Within r2SCAN, CaZrO3 (#161) is found to have a bulk elastic modulus of 156 GPa. When CaZrO3 (Pnma) is measured, the bulk modulus is 154 GPa.